First-principles data

Formula & Symmetry & System & Theory & Remark & Surface energy γ [J/m2] \\
\hline
Ga$_3$Pd(100) surface & No. 63 & film 8.5 angstroms in thickness & r²SCAN+SOC & doubtful: it includes the strain energy of another functional's geometry & 0.89 \\
NiIrBaSi$_2$(100) surface & No. 119 & film 4.0 angstroms in thickness & r2SCAN meta-GGA & - & 1.27 \\
Cd5SSeTe3 & Cm & (010) surface, 4.4 Å film & r²SCAN+SOC & doubtful: it includes the strain energy of another functional's geometry & 0.25 \\
Cd$_2$Rb$_2$OSe$_2$(010) surface & No. 12 & film 4.3 angstroms in thickness & MACE-MPA-0 (machine-learned potential) & - & 0.31 \\
NiKCs$_2$F$_6$(110) surface & No. 225 & film 12.5 angstroms in thickness & WC & doubtful: it includes the strain energy of another functional's geometry & 0.34 \\
AlNiPdHf(10-10) surface & No. 164 & film 10.8 angstroms in thickness & r2SCAN meta-GGA & - & 2.42 \\
AcNaPo$_2$(11-20) surface & No. 166 & film 7.2 angstroms in thickness & PET-MAD-S 1.6 (machine-learned potential) & - & 0.65 \\
ordered Hg$_{0.4}$Zn$_{0.6}$S(010) surface & No. 44 & film 9.9 angstroms in thickness & GAM & doubtful: it includes the strain energy of another functional's geometry & 0.25 \\
Si5C3 & P3m1 & (11-20) surface, 4.8 Å film & r2SCAN meta-GGA & - & 1.60 \\
NiBa$_2$Ge(11-20) surface & No. 160 & film 4.3 angstroms in thickness & DFT (PBEsol) & - & 0.58 \\
SrAu2Cu & R-3m & (11-20) surface, 11.1 Å film & DFT (PBEsol) & - & 0.94 \\
LaSeO$_3$F(010) surface & No. 11 & film 7.4 angstroms in thickness & vdW-DF3-opt2 & doubtful: it includes the strain energy of another functional's geometry & 0.43 \\